DFT results

At the WC level, rhombohedral Ti2Al3Ir3 (space group R-3m) shows an electronic density of states near the Fermi level (within about 0.4 eV) of 0.467 states/eV per atom.
According to DFT-HSE06, monoclinic Pd2NiSi4 (space group C2/m) has a formation energy from the elements of -0.36 eV/atom.
According to vdW-DF-cx, rhombohedral HgMg2S2Se (space group R3m) (remark: doubtful: it includes the strain energy of another functional's geometry) has a formation energy from the elements of -1.14 eV/atom.
At the DFT (LDA) level, SrSc2O4 (space group C2/m) (remark: doubtful: it includes the strain energy of another functional's geometry) shows a formation energy from the elements of -3.64 eV/atom.
According to SOGGA, t-lanthanum orthovanadate (+2% uniaxial strain along [100]) has an electron effective mass m* of 1.20 m_0.
According to DFT (LDA), cubic MoMg6 (space group Fm-3m) has a volume per atom of 21.2 Å³ per atom.
At the DFT-HSE06 level, rhombohedral FeTlO3 (space group R-3) (+1.5% shear strain between [1-100] and [11-20]) shows a theoretical E_g of 0.00 eV.
At the SCAN level, tetragonal germanium(IV) selenide (GeSe2) (space group P41212) (+3% shear strain between [100] and [001]) shows an E_onset (α = 10 μm⁻¹) of 2.086 eV, a R at 589 nm of 34.91 %, a refractive index at 589 nm of 3.811, an extinction coefficient κ (λ = 589 nm) of 0.524, a refractive index at 193 nm of 1.943 and an extinction coefficient κ (λ = 193 nm) of 1.835. In the lab, unstrained GeSe2 (phase not stated) shows a refractive index of 3.32 (at 589 nm, greatest principal value).
According to PET-MAD-S 1.6 (machine-learned potential), trigonal ordered Mg0.25Hg0.75Se0.25Te0.75 (space group P3m1) has a wavenumber of the lowest-lying optical phonon at the Brillouin zone centre (negative if imaginary) of 15.75 cm^-1.
At the DFT-PBEsol level, Pb2ZnSnTe4 (space group P4/mmm) (at 1.5 GPa) shows a volume per atom of 29.6 Å³ per atom.
According to B1WC, monoclinic ferric oxychloride (FeOCl) (space group P2/c) (on the lattice of FeOBr) has a magnetization M of 0.00 Bohr magnetons per atom.
At the DFT-PBEsol level, Sc5In2N7 (space group C2/m) (C2/m order with 33% unlike pairs) shows an energy measured from that of the C2/m ordering with an unlike-pair fraction of 38% of -0.232 meV/atom.
According to PET-OMAD-S (machine-learned potential), hexagonal InTe2 (space group P63/mmc) (remark: doubtful: it includes the strain energy of another functional's geometry) has a formation energy from the elements of -0.06 eV/atom.
According to DFT-PBEsol, SrFe2S6 (space group P-31m) has a ρ of 3.597 g/cm³, a mean nearest-neighbour distance of 2.319 Å, a lattice parameter a of 5.816 Å, a lattice parameter c of 6.172 Å and an average distance from the S site to its 2 nearest neighbors of 2.193 Å.
At the DFT (LDA) level, monoclinic GaBi5 (space group C2/c) (at 6 GPa) shows a volume per atom of 26.5 Å³ per atom.
According to DFT-PBEsol, monoclinic SrCa2PbTe4 (space group P2/m) has a theoretical E_g^dir of 1.882 eV.